First-principles data

CaSiN$_2$ (Pna2$_1$) by r2SCAN → static dielectric constant κ 11.3
TiTaReOs (F-43m) by HSE06 → volume per atom 15.4 Å3/atom